First-principles data

MS-B86bl run on Cu5Ag5Sn2 in Pmmm finished: theoretical bandgap = 0.0 eV
evGW0@PBEsol run on GeF4 in C2/c finished: theoretical bandgap = 11.1 eV
DFT-LDA run on CdMnS2 in Cm, biaxially strained by -0.5% in the (100) plane finished: theoretical bandgap = 1.1 eV; vs expt.: unstrained Mn0.5Cd0.5S (alloy): optical gap 2.24 eV (powder, direct-gap plot, (αhν)^2, diffuse reflectance Tauc plot)
HSE06 hybrid DFT run on In2Si7 in P-31m finished: theoretical bandgap = 0.0 eV